[DFT-PBEsol] HfTiW2O8 (space group P1): density = 9.626 g/cm³, mean distance to the nearest neighbour = 2.014 Å, lattice constant a = 4.933 Å, lattice constant b = 4.963 Å, lattice constant c = 5.213 Å, mean distance from Hf to its 7 nearest neighbours = 2.113 Å